baddeleyite-type HfO2, Pd_Hf, charge 0, atom: Pd with 6 O at 1.96 to 2.16 Å, part of the defect | PBEsol ΔSCF on r²SCAN geometries (remark: such values missed their lab check, which had only other elements; less sure, as charge may have moved towards the hole) | Pd 3d BE shift referenced to the palladium-on-hafnium defect with charge -2: 2.94 eV